Task: estimate the PBEsol ΔSCF on r²SCAN+rVV10 geometries result for a C atom (bonded to 3 H and C; one of 2 alike) of intact adsorbed acetylacetone (enol) on bare Si(111), with adatoms and rest atoms (2×2) (coverage 0.65 per nm²) (remark: the real surface's full reconstruction is left out; at best metastable, as a reacted form is lower).
Answer: E$_B$(C 1s) (adsorbate-free surface E$_{vac}$ = 0, calibrated to one experimental line) 289.31 eV

Q: What does r²SCAN ΔSCF on r²SCAN+rVV10 geometries give for a C atom (in CH3; bonded to 3 H, and to Mg of the surface) of the adsorbed product of the step AlMe3 → AlMe2* + Me* on bare MgO(100) (coverage 0.71 per nm²) (remark: its lab check passed, but had no case like this; the product may have lower forms)?
A: The E$_B$(C 1s) (adsorbate-free surface E$_{vac}$ = 0, calibrated to one experimental line) is 285.85 eV.